According to AM05, PtZn3(1 0 0) (I4/mmm) (3.8-Å-thick slab) (remark: doubtful) has a N(E) within ~0.2 eV of EF of 0.383 states/eV per atom. At the DFT-LDA level, the (001) surface of La2Se3 (P21/m) (8.4 Å film) (remark: doubtful: it includes the strain energy of another functional's geometry) shows an E_surf of 0.93 J/m2. At the r2SCAN meta-GGA level, a neutral In vacancy in MgSc2InN (P4/mmm) (30-atom cell) shows a N(E) within ~0.4 eV of EF of 0.358 states/eV per atom. According to MACE-MPA-0 (machine-learned potential), TiNiAg (I4mm) has a B0 of 127 GPa. At the HSE06 hybrid DFT level, B2 CoGa (Pm-3m) shows a N(E) within ~0.4 eV of EF of 0.335 states/eV per atom. According to GGA-PBEsol, Mg2AgAlS4 (I-42m) has a Debye temperature derived from elastic moduli of 306.9 K. According to MS0, PtSnS (Pca21) has an electron effective mass m* of 0.22 m0. According to DFT-LDA, RuCo4Ni(0 1 0) (Amm2) (7.5-Å-thick slab) (remark: doubtful: it includes the strain energy of another functional's geometry) has an E_surf of 3.51 J/m2. At the MS0 level, H_O in La3BiO (R-3m) (1-in-9 replacement) shows a N(E) within ~0.4 eV of EF of 1.002 states/eV per atom. According to r2SCAN meta-GGA, Ca3N2(1 0 0) (C2/m) (12.1-Å-thick slab) has an E_surf of 0.93 J/m2. At the HSE06 hybrid DFT level, neutral As_Ag in CaAgAsO4 (Cmcm) (28 atoms/cell) shows a computed widest gap in the density of states around EF of 1.976 eV, a computed E_gap (HOMO-LUMO) of 1.976 eV, a total spin moment ms of the cell of 2 μB and a highest spin moment of any atom of 0.702 μB. According to HSE06 hybrid DFT, neutral Mg_i in Mg3Y3Au2Al (P-62m) (27 atoms/cell) has a N(E) within ~0.4 eV of EF of 0.407 states/eV per atom.